At the WC level, tetragonal Co2Mn2N (P4/mmm) ((110) plane strained biaxially by -2%) shows a net magnetic moment μ of 1.07 μB/atom.